Computed values

r2SCAN+U gives trigonal VBaTlF6 (P3m1, trigonal) an atomic volume of 15 Å3/atom.
DFT (r2SCAN) predicts that MnRhPdPt (Pmmm) has an atomic volume of 14 Å3/atom.